We ran HSEsol on Co4Al2InGe in Pmmm (remark: doubtful) and found that its ΔH_mix relative to Co4Al3Ge (Pmmm) and Co4In3Ge (Pmmm) is 43.82 meV per atom.